Computed values

monoclinic Ru2As3P (Pm); HSE06 (remark: doubtful: the k-points may have missed a band edge, or a crossing of bands); theoretical widest gap near the Fermi level 0.926 eV; theoretical gap between filled and empty levels 0.926 eV
Hf2TiGeO8 (P2/m), neutral O vacancy (next to 1 Hf and 2 Ti), 24-atom cell; HSE06; theoretical widest gap near the Fermi level 2.529 eV; theoretical gap between filled and empty levels 0.758 eV; net spin moment of the cell 2 μB; largest spin moment on one atom 0.610 μB
rhombohedral AlIn3Zn2O8 (R-3m), v_{Zn}^0 defect, 28-atom cell; HISS; theoretical widest gap near the Fermi level 2.533 eV; theoretical gap between filled and empty levels 2.533 eV; net spin moment of the cell 2 μB; largest spin moment on one atom 0.637 μB
B-Nb2O5 (C2/c); PBEsol; theoretical widest gap near the Fermi level 2.601 eV; theoretical gap between filled and empty levels 2.601 eV; vs expt.: Nb2O5 (phase not stated): band gap = 3.4 eV (n-type)